Computed values

compound  symmetry  method  ΔE_f [eV atom⁻¹]  expt.
epsilon-InAu₃  -  r2SCAN  -0.14  -
hexagonal Ca₃GeO₅  P6₃mc, No. 186  r2SCAN  -2.87  -
monoclinic SnZrO₄  P2/c, No. 13  HSE06+D3  -2.68  -
Hf2ZrN4  Pnma  r2SCAN+rVV10  -1.93  -
hexagonal MgSc₂N  P6₃/mmc, No. 194  r2SCAN  -1.07  -
rhombohedral VTiO₃  R3c, No. 161  r2SCAN+U  -2.89  -
tetragonal ZnCuAgSiTe₄  I-4, No. 82  HSE06  -0.31  -
Ba2LaBiO6  C2/m  r2SCAN  -2.60  -
triclinic Zn₂Au₄Ag₅  P-1, No. 2  r2SCAN  -0.10  -
orthorhombic RuBi₃O₇  C222₁, No. 20  r2SCAN  -1.24  -
cubic Os₆Ca₄O₁₉  I23, No. 197  r2SCAN  -1.78  -
tetragonal Hg₃AgY₄  I4/mmm, No. 139  r2SCAN+rVV10  -0.55  -
wolframite-type WMgO₄  P2/c, No. 13  r2SCAN+rVV10  -2.71  formation enthalpy -1515.9 kJ/mol, or -2.6185 eV/atom (monoclinic, 298.15 K)
rhombohedral Y₄Ba₃O₉  R32, No. 155  r2SCAN0  -3.49  -
tetragonal CdAg₆Li  P4/mmm, No. 123  r2SCAN  -0.08  -
rhombohedral LuNaO₂  R-3m, No. 166  r2SCANh  -3.07  -
monoclinic BiSb₃S₆  P2₁/m, No. 11  r2SCAN+rVV10  -0.33  -
tetragonal ZnSrBa  P4/nmm, No. 129  rev-vdW-DF2  -0.17  -
hexagonal GeTe₂  P6₃/mmc, No. 194  r2SCAN+D4  0.12  -
orthorhombic CaBaSi  Pnma, No. 62  vdW-DF-cx  -0.50  -
tetragonal In₅PdLa  P4/mmm, No. 123  r2SCAN+rVV10  -0.57  -
orthorhombic CoHoGe₃  Cmmm, No. 65  r2SCAN  -0.50  -
orthorhombic PdRb₂Cl₃F  Amm2, No. 38  optB86b-vdW  -1.74  -
Zn2PtO4  Imma  r2SCAN+rVV10  -1.26  -
orthorhombic In₂Ba₅Sb₆  Pbam, No. 55  r2SCAN  -1.06  -
hexagonal InRhPr  P-62m, No. 189  r2SCAN  -0.78  -
trigonal In₄Sc₂O₉  P-3c1, No. 165  r2SCAN+rVV10  -2.54  -
rhombohedral Ga₂Sr₃O₆  R-3, No. 148  HSEsol  -2.54  -
monoclinic Pb₂VO₈Se₂Cl  P2₁, No. 4  r2SCAN+rVV10  -1.51  -
rock-salt PbSe  Fm-3m  rev-vdW-DF2  -0.56  formation enthalpy -99.997 kJ/mol
orthorhombic HfSeI  Pmmn, No. 59  rev-vdW-DF2  -1.10  -
monoclinic AlCdCuTe₃  Cc, No. 9  r2SCAN  -0.46  -